## orthorhombic Mo2C (010)/hexagonal Na3Sb (10-10) Schottky contact
r2SCAN+rVV10 with HSE06 band edges results
remark: this method failed a lab check: a barrier's change between two metals on one substrate
electron injection barrier: -0.40 eV
hole injection barrier: 1.29 eV

## hexagonal Mo2GaC (0001)/orthorhombic InGaN2 (100) [wurtzite (11-20)] Schottky contact
r2SCAN+rVV10 with HSE06 band edges results
remark: this method failed a lab check: a barrier's change between two metals on one substrate
electron injection barrier: -0.15 eV
hole injection barrier: 1.75 eV

## ErSi on top of Si (110), with Hf segregation
r2SCAN with HSE06 band edges results
remark: this method failed its lab check; 4f levels left out
electron injection barrier: 0.39 eV
hole injection barrier: 0.73 eV

## Y3Si5 on top of InAs (001)
r2SCAN with HSE06 band edges results
remark: this method failed a lab check: a barrier's change between two contacts on one III–V crystal; this method failed a lab check: a barrier's change between two nitrides or other such compounds on Si or Ge
electron injection barrier: -0.56 eV
hole injection barrier: 0.81 eV

## Rh(001) on HfO2(001) (baddeleyite structure)
r2SCAN+rVV10 with HSE06 band edges results
electron injection barrier: 2.22 eV

## hexagonal Cr2AlC (0001)/cubic CeO2 (111) Schottky contact
r2SCAN+rVV10 with HSE06 band edges results
remark: this method failed a lab check: a barrier's change between two metals on one substrate
electron injection barrier: 0.74 eV
hole injection barrier: 2.73 eV

## rhombohedral Ti2O3 (01-12)/trigonal Si3N4 (10-10) Schottky contact
r2SCAN+rVV10 with HSE06 band edges results
remark: this method failed a lab check: a barrier's change between two metals on one substrate
electron injection barrier: 3.64 eV
hole injection barrier: 2.50 eV

## TiOs on top of c-BN (001)
r2SCAN with HSE06 band edges results
remark: this method failed its lab check
electron injection barrier: 3.21 eV
hole injection barrier: 2.57 eV

## oxygen on an interstitial interface site of a NiSi2(001) film on Si(001), 1.69×10¹⁴ cm⁻²
r²SCAN results
remark: a lone dopant may differ; an idealized interface; this method failed its lab check
Schottky barrier height for electrons: 0.25 eV
Schottky barrier height for holes: 0.53 eV

## rhombohedral HgIn (11-20)/half-Heusler HoNiSb (110) Schottky contact
r2SCAN+rVV10 with HSE06 band edges results
remark: this method failed a lab check: a barrier's change between two metals on one substrate; 4f levels left out
electron injection barrier: 0.22 eV
hole injection barrier: 0.19 eV

## hexagonal Hf5Ge3 (10-10)/zircon-type HfSiO4 (101) Schottky contact
r2SCAN+rVV10 with HSE06 band edges results
remark: this method failed a lab check: a barrier's change between two metals on one substrate
electron injection barrier: 1.95 eV
hole injection barrier: 5.34 eV

## NiGe on top of GaSb (001)
r2SCAN with HSE06 band edges results
remark: this method failed a lab check: a barrier's change between two contacts on one III–V crystal; this method failed a lab check: a barrier's change between two nitrides or other such compounds on Si or Ge
electron injection barrier: 0.31 eV
hole injection barrier: 0.22 eV

## ZrNCl monolayer in contact with In (101)
r2SCAN+rVV10 with HSE06 band edges results
remark: this method failed a lab check: a barrier's change between two contacts, against spectra
electron injection barrier: 0.152 eV
hole injection barrier: 2.73 eV

## Y3Si5 on top of GaP (001)
r2SCAN with HSE06 band edges results
remark: this method failed a lab check: a barrier's change between two contacts on one III–V crystal; this method failed a lab check: a barrier's change between two nitrides or other such compounds on Si or Ge
electron injection barrier: 1.05 eV
hole injection barrier: 1.19 eV

## GeSe monolayer in contact with PtTe2
r2SCAN+rVV10 with HSE06 band edges results
remark: this method failed a lab check: a barrier's change between two contacts, against spectra
electron injection barrier: 1.077 eV
hole injection barrier: 0.793 eV

## film of Co (0001) on tetragonal zirconia-structured HfO2 (001)
r2SCAN+rVV10 with HSE06 band edges results
electron injection barrier: 1.88 eV

## WSi2 on CdSe(000-1)
r2SCAN with HSE06 band edges results
remark: this method failed a lab check: a barrier's change between two contacts on one III–V crystal; this method failed a lab check: a barrier's change between two nitrides or other such compounds on Si or Ge
electron injection barrier: -0.12 eV
hole injection barrier: 1.53 eV

## MgGa2 on top of AlGaAs2 (001)
r2SCAN with HSE06 band edges results
remark: this method failed its lab check
electron injection barrier: 0.70 eV
hole injection barrier: 1.04 eV

## Fm-3m TaC(100) on Pm-3m LaAlO3(110)
r2SCAN+rVV10 with HSE06 band edges results
remark: this method failed a lab check: a barrier's change between two metals on one substrate
electron injection barrier: 0.80 eV
hole injection barrier: 4.07 eV

## YB12 on top of GaN (0001)
r2SCAN with HSE06 band edges results
remark: this method failed its lab check
electron injection barrier: 2.58 eV
hole injection barrier: 0.57 eV

## cubic Fe (110)/tetragonal MgF2 (100) Schottky contact
r2SCAN+rVV10 with HSE06 band edges results
remark: this method failed a lab check: a barrier's change between two metals on one substrate
electron injection barrier: 2.87 eV
hole injection barrier: 6.76 eV

## Si(111)/IrSi(001) heterointerface with B atoms occupying Si sites, 1.3×10¹⁴ cm⁻²
HSE06 results
remark: another sort of site lies lower; the Fermi level reaches a band edge; an idealized interface; the same calculation in r2SCAN failed its lab check
Schottky barrier height for electrons: 1.14 eV
Schottky barrier height for holes: 0.01 eV

## hexagonal Mo2GaC (0001)/rhombohedral Th3N4 (0001) Schottky contact
r2SCAN+rVV10 with HSE06 band edges results
remark: this method failed a lab check: a barrier's change between two metals on one substrate
electron injection barrier: 0.47 eV
hole injection barrier: 1.76 eV

## a-Al0.6Si0.4O0.38N0.88/4H-SiC insulator-semiconductor interface
r2SCAN with hybrid band edges results
remark: a learned potential made the glass; this method failed a lab check: barrier for electrons
ΔEc (Al0.6Si0.4O0.38N0.88 relative to 4H-SiC): 1.013 eV

## LaZn4 on GaN(0001)
r2SCAN with HSE06 band edges results
remark: this method failed its lab check
electron injection barrier: 1.28 eV
hole injection barrier: 1.87 eV

## Y2Au on top of F-terminated diamond (001)
r2SCAN with HSE06 band edges results
remark: this method failed its lab check
electron injection barrier: 0.58 eV
hole injection barrier: 4.72 eV

## Nb5Si3 on top of AlSb (110)
r2SCAN with HSE06 band edges results
remark: this method failed its lab check
electron injection barrier: 0.78 eV
hole injection barrier: 0.79 eV

## Ta2Si on top of Si (111), with C segregation
r2SCAN with HSE06 band edges results
remark: this method failed its lab check
electron injection barrier: 0.51 eV
hole injection barrier: 0.61 eV

## HfH2 on top of ZnO (10-10)
r2SCAN with HSE06 band edges results
remark: this method failed its lab check
electron injection barrier: -0.33 eV
hole injection barrier: 2.83 eV

## orthorhombic Cu2SnTe3 (010)/pyrochlore Ca2Ta2O7 (110) Schottky contact
r2SCAN+rVV10 with HSE06 band edges results
remark: this method failed a lab check: a barrier's change between two metals on one substrate
electron injection barrier: 1.80 eV
hole injection barrier: 1.91 eV

## V2H on top of ZnO (0001)
r2SCAN with HSE06 band edges results
remark: this method failed its lab check
electron injection barrier: 0.09 eV
hole injection barrier: 2.41 eV

## film of Ni (111) on AlF3 (11−20)
r2SCAN+rVV10 with HSE06 band edges results
electron injection barrier: 1.89 eV